Calculated properties

Within ωB97M-V//ωB97X-D3(BJ), the gas-phase dissociation SiH2(OH2)⁺ → SiH2 + H2O⁺ (remark: not checked against measurements) is found to have a fragmentation energy at 0 K of 5.67 eV.